First-principles data

tetragonal ordered Mg0.5Cd0.25Hg0.25Te (No. 82), point defect Sb_{Te}, substitution level 1/16; r²SCAN; a-axis lattice constant: 6.485 Å; c-axis length: 13.17 Å; mean dopant-site bond length (CN = 4): 2.805 Å; change in average atomic volume: 0.035 %
orthorhombic SnPb3SSe3 (No. 38), neutral point defect Se_{i}, 32 atoms per supercell; HSE (remark: doubtful: the cells may differ in a second way, such as a distortion that only some of them made, so their differences needn't come from the stated change); maximum host-atom displacement: 1.610 Å
cubic Zn2V3N (No. 213), neutral point defect v_{Zn}, supercell size: 24 atoms, reference: pure elements; HSE (remark: doubtful: it includes the strain energy of another functional's geometry); defect formation energy: 2.2 eV
monoclinic Cr2Y2CSi2 (No. 12); SCAN+rVV10; density of states within about 0.4 eV of the Fermi energy: 0.458 states/eV per atom